First-principles data

## BaLa₂Mn₂O₇ (I4/mmm)
r2SCAN+U results
electronic density of states at the Fermi level N(E_F): 0.081 per eV per atom

## La₂PtCuAu (P2₁/m)
DFT-r2SCAN results
electronic density of states at the Fermi level N(E_F): 0.64 per eV per atom

## Y₂Ni₄ZnSn₃ (P4̄m2)
DFT-r2SCAN results
electronic density of states at the Fermi level N(E_F): 0.63 per eV per atom

## Zr2Rh2Cu2InAl (P-4m2)
DFT-r2SCAN results
electronic density of states at the Fermi level N(E_F): 0.64 per eV per atom